- Mo2Ni4Al3Ga3 (I4/mmm): r²SCAN softest optical mode frequency at q = 0 (negative if unstable) 96.48 cm-1
- Ag3PO4 (P-3m1, No. 164), ε_[11-20] = -0.5%, uniaxial: HSE softest optical mode frequency at q = 0 (negative if unstable) 24.00 cm-1
- Mn3ZnC (Pm-3m, No. 221), biaxial ε_∥ = -1.2%, (110) plane: r²SCAN softest optical mode frequency at q = 0 (negative if unstable) 153.3 cm-1
- Sc6O (P-31m, No. 162), at 1.5 GPa: MACE-MPA-0 (machine-learned potential) softest optical mode frequency at q = 0 (negative if unstable) 146.3 cm-1